Q: What does DFT-PBE give for Sb2V2P3Cl3 [Pmm2]?
A: The average DOS within approximately ±0.2 eV of the Fermi level is 0.622 states/eV per atom, the DOS spin polarization near E_F is 47.58 % and the largest atomic spin magnetic moment is 1.693 μ_B.

Task: estimate the DFT-PBEsol result for VWN2 [P4/mmm] (in the ZrVN2 lattice).
Answer: average DOS within approximately ±0.2 eV of the Fermi level 0.816 states/eV per atom and average band velocity magnitude at E_F 3.828 10⁵ m/s

Task: estimate the DFT-PBE result for Ga5CoHf [P4/mmm].
Answer: average DOS within approximately ±0.2 eV of the Fermi level 0.376 states/eV per atom

Task: estimate the PBE+U result for CaCuOS [Pmmm] (remark: doubtful).
Answer: average DOS within approximately ±0.2 eV of the Fermi level 0.286 states/eV per atom

Q: What does SCAN give for Li4AgInSn2 [R-3m]?
A: The average DOS within approximately ±0.2 eV of the Fermi level is 0.313 states/eV per atom.

Task: estimate the DFT-PBE result for Cu3Ba3SiGe2 [R32].
Answer: average DOS within approximately ±0.2 eV of the Fermi level 0.690 states/eV per atom

Q: What does DFT (r2SCAN) give for L12 Pd3Fe [Pm-3m]?
A: The average DOS within approximately ±0.2 eV of the Fermi level is 0.625 states/eV per atom, the average band velocity magnitude at E_F is 3.837 10⁵ m/s, the DOS spin polarization near E_F is -48.94 % and the largest atomic spin magnetic moment is 3.520 μ_B.
Experimentally, it has an ordered moment of 2.86 μB (for Fe, ordered alloy, neutron diffraction).

Q: What does DFT-PBEsol give for NbW2CN2 [Cm] (+1.5% biaxial strain in the (001) plane, other dimensions held)?
A: The average DOS within approximately ±0.2 eV of the Fermi level is 0.312 states/eV per atom, the E(ε) − E(0) is 12.50 meV atom⁻¹ and the ⟨σ_∥⟩ (tension positive) is 12.69 GPa.

Q: What does DFT (r2SCAN) give for titanium arsenide [Fm-3m] (-4.5% (001) biaxial strain)?
A: The average DOS within approximately ±0.2 eV of the Fermi level is 0.681 states/eV per atom, the average band velocity magnitude at E_F is 4.955 10⁵ m/s, the E(ε) − E(0) is 84.84 meV atom⁻¹ and the ⟨σ_∥⟩ (tension positive) is -18.97 GPa.

Q: What does DFT (r2SCAN) give for Mo2WC3 [P-6m2] (uniaxially strained by +2% along [1-100], zero transverse strain)?
A: The average DOS within approximately ±0.2 eV of the Fermi level is 0.190 states/eV per atom, the E(ε) − E(0) is 8.528 meV atom⁻¹ and the σ (uniaxial, tension positive) is 12.93 GPa.

Task: estimate the PBE+D3 result for α-stannous oxide (-1.5% (001) biaxial strain).
Answer: average DOS within approximately ±0.2 eV of the Fermi level 0.029 states/eV per atom, E(ε) − E(0) 4.213 meV atom⁻¹ and ⟨σ_∥⟩ (tension positive) -2.437 GPa

Q: What does DFT-PBEsol give for Ni2PtCo2 [R-3m] (+1.6% (0001) biaxial strain)?
A: The average DOS within approximately ±0.2 eV of the Fermi level is 1.287 states/eV per atom, the DOS spin polarization near E_F is -74.54 %, the largest atomic spin magnetic moment is 1.789 μ_B and the ⟨σ_∥⟩ (tension positive) is 7.639 GPa.

Q: What does DFT-PBEsol give for AlNi2Sb [P4mm]?
A: The average DOS within approximately ±0.2 eV of the Fermi level is 0.425 states/eV per atom and the average band velocity magnitude at E_F is 4.875 10⁵ m/s.

Q: What does DFT-PBE give for NiCoSi2 [Pmn2_1] (in the CoNiGe2 lattice)?
A: The average DOS within approximately ±0.2 eV of the Fermi level is 0.355 states/eV per atom.

Task: estimate the WC result for Ba2TiWO6 [P4/mmm].
Answer: average DOS within approximately ±0.2 eV of the Fermi level 0.279 states/eV per atom

Task: estimate the rev-vdW-DF2 result for CoSBr [Pmmn].
Answer: average DOS within approximately ±0.2 eV of the Fermi level 0.276 states/eV per atom